First-principles data

We ran DD-r2SCANH on orthorhombic CCl2F2 (Fdd2, no. 43) (pressure: 6 GPa) and found that its computed band gap is 9.44 eV. When monoclinic AgBrCl (P21/m, no. 11) is calculated with HSE06+D3(BJ), the wavenumber of the lowest-lying optical phonon at the Brillouin zone centre (negative if imaginary) is 28.61 1/cm. We ran PBEsol+D3(BJ) on Cs2Al2P2S (C2/m) and found that its V/N is 25.8 Å3/atom. We ran AM05 on cubic ScZrIr2 (Fm-3m, no. 225) and found that its heat of formation is -0.85 eV/atom.